DFT results

r2SCAN run on CsTlRuBr6 (P42/mmc) (remark: doubtful: the run may have ended in a false, metastable or unconverged electronic or spin state) finished: enthalpy of formation = -1.07 eV/atom